Formula; System; Method; Remark; Result
amorphous InGaZnO4 of low density (5.24 g/cm³); O atom (bonded to 1 In and 2 Ga at 1.86 to 2.17 Å), defect-free, quenched sample 6; r²SCAN; "such values missed their lab check; a learned potential made the glass"; "¹⁷O quadrupole coupling constant (C_Q) 4.68 MHz; EFG tensor asymmetry 0.32"
amorphous SiO2 with 4.1 OH per nm²; "trimethylaluminium adsorbed on a full inhibitor layer of acetic acid (bound by AcOH + OH* → C2H3O2* + H2O; 3.4 per nm²), less one molecule per cell,, 1.45 nm² cell"; transition-state theory on r2SCAN+rVV10; "not checked against measurements; one patch of a glass that a learned potential made; the slab has a lower form; with estimated vibrations"; "activation energy for molecular desorption from the Arrhenius equation at 250 °C 1.10 eV; base-10 logarithm of the Arrhenius A factor for non-dissociative desorption in s⁻¹ at 250 °C 18.5; log10 of the rate coefficient for molecular desorption in s⁻¹ at 150 °C 5.4; log10 of the rate coefficient for molecular desorption in s⁻¹ at 250 °C 7.9; log10 of the rate coefficient for molecular desorption in s⁻¹ at 350 °C 9.6"